Simulation summary

r2SCAN + T-matrix and Boltzmann transport run on 4H-silicon carbide, F interstitial defect (Fᵢ), 4H structure, charge state -1, defect density 1e20 cm^-3, orientationally averaged, electron-phonon scattering not included (remark: this method missed its lab check on dopants that give free carriers; the defect's scattering is probably a little low) finished: lattice thermal conductivity at room temperature with defect scattering from force-constant changes only (defect mass neglected) = 335 W m⁻¹ K⁻¹
r2SCAN + T-matrix and Boltzmann transport run on wurtzite aluminum nitride (P6₃mc, #186), Zn interstitial defect (Znᵢ), q = +2, defect density 1×10²⁰ cm⁻³, without phonon-carrier scattering (remark: this method missed its lab check on dopants that give free carriers; the defect's scattering is probably a little low) finished: lattice thermal conductivity perpendicular to the c axis at room temperature = 126 W m⁻¹ K⁻¹, phonon thermal conductivity parallel to the c-axis at room temperature = 112 W m⁻¹ K⁻¹